Simulation summary

h-BN (P63/mmc), C on B's site next to C on N's site, at the measured lattice, charge -1, spin 1/2, about C2v symmetry, nucleus: B with 2 N at 1.46 to 1.47 Å and 1 C at 1.48 Å, 2.51 Å from the atom with the most spin, mean of 2 alike
functional: PBEsol on HSE06 geometries
a_iso(¹¹B): 2.75 MHz
A_dip(¹¹B) (A∥ = A_iso + 2A_dip): 3.48 MHz
nuclear quadrupole coupling constant of ¹¹B: 3.33 MHz
Voronoi spin population of the atom: 0.055 electrons